Calculated properties

CuLaSrGe$_{3}$ (Fmmm) by r2SCAN meta-GGA -> density of electronic states at ε$_{F}$ 0.44 per eV per atom